{"compound": "gas-phase dissociation Ta(NtBu)Br2⁺ → TaBr2⁺ + NtBu", "method": "ωB97M-V//ωB97X-D3(BJ)", "remark": "not checked against measurements", "dissociation energy at 0 K [eV]": 6.12}
{"compound": "Hf(OH) + OH⁺ product channel in the gas-phase dissociation of Hf(OH)2⁺", "method": "ωB97M-V//ωB97X-D3(BJ)", "remark": "not checked against measurements", "dissociation energy at 0 K [eV]": 11.92}
{"compound": "dissociation of TaO(OH)3⁻ into Ta(OH)3⁻ and O in the gas phase", "method": "ωB97M-V//ωB97X-D3(BJ)", "remark": "not checked against measurements; the ion is at best metastable", "dissociation energy at 0 K [eV]": 7.78}
{"compound": "gas-phase dissociation Ru(allyl)2⁺ → Ru(allyl)⁺ + allyl", "method": "ωB97M-V//ωB97X-D3(BJ)", "remark": "not checked against measurements; unsure, as CCSD(T) disagrees", "dissociation energy at 0 K [eV]": 3.08}
{"compound": "gas-phase dissociation Sn(OH)(dmap)⁻ (rearranged) → Sn(OH) + dmap⁻", "system": "dmap: 1-dimethylamino-2-propoxo", "method": "ωB97M-V//ωB97X-D3(BJ)", "remark": "not checked against measurements; the ion is at best metastable; a dipole-bound anion wouldn't show in this basis", "dissociation energy at 0 K [eV]": 2.36}
{"compound": "gas-phase dissociation Cu(NMe2)2⁻ → Cu(NMe2) + NMe2⁻", "method": "ωB97M-V//ωB97X-D3(BJ)", "remark": "not checked against measurements; the double hybrid and the other functionals disagree", "dissociation energy at 0 K [eV]": 3.62}
{"compound": "gas-phase dissociation Mo(EtCp)(CO)(NO)⁺ → Mo(EtCp)(CO)⁺ + NO", "method": "ωB97M-V//ωB97X-D3(BJ)", "remark": "not checked against measurements; far from the other functionals; the double hybrid and the other functionals disagree", "dissociation energy at 0 K [eV]": 2.54}
{"compound": "gas-phase dissociation Ir(CO)(PMe3)⁻ → Ir(CO)⁻ + PMe3", "method": "ωB97M-V//ωB97X-D3(BJ)", "remark": "not checked against measurements; includes a large, rough spin-orbit shift", "dissociation energy at 0 K [eV]": 1.99}